Calculated properties

Compound & Space group & System & Method & Remark & Top optical phonon [cm⁻¹] \\
\hline
TaNbWRu3 intermetallic & Pm, #6 & - & PET-OMat-S (machine-learned potential) & without LO-TO splitting & 236 \\
CdHg2SeTe2 & I-4m2, #119 & - & PBEsol+SOC & without LO-TO splitting & 157 \\
Cs4TlI4Cl & I4 & -0.8% uniaxial strain along [100] & HSE06 & without LO-TO splitting & 100 \\
tantalum diselenide & R-3m, #166 & +3% biaxial strain in the (0001) plane, other dimensions held & optB88-vdW & without LO-TO splitting & 241 \\
cesium indium telluride (CsInTe2) & I-4m2, #119 & - & HSE06 & without LO-TO splitting & 182 \\
PtNi2Cu3 & P-6m2 & - & PBEsol & without LO-TO splitting & 285 \\
CoGa2Al6 intermetallic & P-62m, #189 & - & SevenNet-0 (machine-learned potential) & doubtful: it relaxed to a cell whose proportions differ from the given one's by over 8%; without LO-TO splitting & 286 \\
cesium beryllium phosphide (CsBe4P3) & P4/mmm, #123 & - & r²SCAN & without LO-TO splitting & 617 \\
BaGeAs2O8 & C2/m, #12 & +1% biaxial strain in the (001) plane & PBEsol & without LO-TO splitting & 892 \\
InSnSb & F-43m & - & PBEsol+D3(BJ) & without LO-TO splitting & 99 \\
Zn5Pb & R32 & - & PBEsol & without LO-TO splitting & 187 \\
Pd2AuZn3 intermetallic & P4/mmm, #123 & at 10 GPa & r²SCAN & without LO-TO splitting & 224 \\
Pb2Zn3S2Se3 & R3m, #160 & - & r²SCAN & without LO-TO splitting & 307 \\
Ga3AlPAs3 & R3m, #160 & on the lattice of In3AlPAs3 & PET-OMAD-S (machine-learned potential) & without LO-TO splitting & 312 \\
strontium bismuth niobium oxide (Sr2BiNbO6) & R-3, #148 & - & MACE-MPA-0 (machine-learned potential) & without LO-TO splitting & 685 \\
PtNi7 intermetallic & Fm-3m, #225 & - & HSE06 & doubtful; without LO-TO splitting & 293 \\
scandium aluminum nitride (Sc4Al3N7) & R3m, #160 & - & PBEsol & without LO-TO splitting & 738 \\
strontium yttrium gold sulfide (SrYAuS3) & Cmcm, #63 & - & HSE06 & without LO-TO splitting & 307 \\
NiAs-type niobium monosulfide & - & +2% uniaxial strain along [1-100] & HISS & without LO-TO splitting & 395 \\
sodium yttrium indium chloride (NaYIn2Cl6) & R3, #146 & - & SevenNet-0 (machine-learned potential) & without LO-TO splitting & 258 \\
francium molybdenum silver iodide (Fr2MoAgI6) & Fm-3m, #225 & - & PBEsol & without LO-TO splitting & 174 \\
Ta2W2Mo & I4mm & +1% uniaxial strain along [100] & SevenNet-l3i5 (machine-learned potential) & without LO-TO splitting & 203 \\
In3GaN2As2 & Cmm2, #35 & - & PBEsol & without LO-TO splitting & 459 \\
calcium yttrium lithium sulfide (CaYLiS3) & C2/m, #12 & - & HSE06 & without LO-TO splitting & 410 \\